Simulation summary

r2SCAN+rVV10//rev-vdW-DF2 predicts that the surface reaction BH₃(ads) + Br(ads) → BH₂(ads) + HBr(ads) on Mo(111) (remark: the same calculation in rev-vdW-DF2 missed its lab check; only an estimate, as no saddle converged) has a barrier height from the separately adsorbed reactants of 2.48 eV. PBE0-D3(BJ)//ωB97X-D3(BJ) gives gaseous EtCOOH (name: propionic acid) a vertical ionization potential of 10.49 eV and an adiabatic ionization energy (AIE) of 10.06 eV.